Calculated properties

At the G₀W₀@r2SCAN level, Rb2Sn3O7 in Pnma, no. 62 shows a calculated minimum direct gap minus fundamental gap from G0W0, excluding exciton binding of 0.00 eV.

At the G₀W₀@r2SCAN level, wurtzite-derived Zn3MoN4 shows a calculated minimum direct gap minus fundamental gap from G0W0, excluding exciton binding of 0.24 eV.

According to G₀W₀@r2SCAN, TlDyS2 in R-3m (remark: 4f levels left out) has a calculated minimum direct gap minus fundamental gap from G0W0, excluding exciton binding of 1.32 eV.

According to G₀W₀@r2SCAN, AcSBr in P21/c, no. 14 has a calculated minimum direct gap minus fundamental gap from G0W0, excluding exciton binding of 0.12 eV.

At the G₀W₀@r2SCAN level, zinc-blende AlAs in F-43m shows a calculated minimum direct gap minus fundamental gap from G0W0, excluding exciton binding of 0.81 eV.

According to G₀W₀@r2SCAN, Zn2SiO4 in Pbca has a calculated minimum direct gap minus fundamental gap from G0W0, excluding exciton binding of 0.00 eV.

At the G₀W₀@r2SCAN level, CdSiN2 in Pna21, no. 33 shows a calculated minimum direct gap minus fundamental gap from G0W0, excluding exciton binding of 0.55 eV.

At the G₀W₀@r2SCAN level, MgSb2O6 (magnesium antimonate) in P42/mnm, no. 136 shows a calculated minimum direct gap minus fundamental gap from G0W0, excluding exciton binding of 0.00 eV.

At the G₀W₀@r2SCAN level, Ac2O3 (actinium oxide) in P-3m1, no. 164 shows a calculated minimum direct gap minus fundamental gap from G0W0, excluding exciton binding of 0.26 eV.

According to G₀W₀@r2SCAN, K2ZnGe2O6 in C2221, no. 20 has a calculated minimum direct gap minus fundamental gap from G0W0, excluding exciton binding of 0.00 eV.

According to G₀W₀@r2SCAN, Ca4ZnO5 in I4 has a calculated minimum direct gap minus fundamental gap from G0W0, excluding exciton binding of 0.08 eV.

At the G₀W₀@r2SCAN level, scheelite-type hafnium germanate shows a calculated minimum direct gap minus fundamental gap from G0W0, excluding exciton binding of 0.13 eV.

At the G₀W₀@r2SCAN level, 2H-SiC in P63mc shows a calculated minimum direct gap minus fundamental gap from G0W0, excluding exciton binding of 1.89 eV.